First-principles data

Within RPBE, Ir impurity at the coincidence interface of (111)-oriented Cu and (0001)-oriented Ru (one impurity atom per 0.72 nm², near-coincidence match of 13:12 surface cells, in-plane rotation 16.1°, misfit accommodated by straining the ruthenium -2.7% and -2.7%) (remark: not checked against measurements; an idealized interface, with no sites tried inside the Ru) is found to have an energy change on moving the solute from a substitutional site in bulk Cu to the most stable segregation site of -0.20 eV. Within DFT-r2SCAN, Mg at the fcc Cu Σ7(111) twist grain boundary (one impurity atom per 1.16 nm²) (remark: this method missed its lab check) is found to have an energy change on moving the solute from a substitutional site in bulk Cu to the most stable segregation site of -0.21 eV. Within DFT-PBEsol, W segregant at the Ta-terminated Cu(111)/WC-type TaN(0001) coincidence interface (interfacial solute density of one atom per 0.66 nm², 4:3 surface cells in coincidence at 30°, TaN side strained by -0.6% and -0.6%) (remark: not checked against measurements; an idealized interface, with no sites tried inside the TaN) is found to have an energy change on moving the solute from a substitutional site in bulk Cu to the most stable segregation site of -1.01 eV. F segregated to the coincidence interface between Cu(111) and C-terminated 3C-SiC(1̄1̄1̄) (interfacial solute density of one atom per 0.72 nm², 13:9 surface cells in coincidence at 13.9°, SiC side strained by -1.4% and -1.4%) was studied in DFT-PBEsol (remark: not checked against measurements; an idealized interface, with no sites tried inside the SiC), where its energy change on moving the solute from a substitutional site in bulk Cu to the most stable segregation site equals -0.52 eV. Within r²SCAN+rVV10, hafnium at the coincidence interface joining Cu(111) to a graphene bilayer (one solute in every 0.66 nm², 12:13 surface cells coincident, 16.1° twist, graphene lattice strained by -1.5% and -1.5%) (remark: not checked against measurements; an idealized interface, with no sites tried inside the graphene) is found to have an energy change on moving the solute from a substitutional site in bulk Cu to the most stable segregation site of -0.67 eV.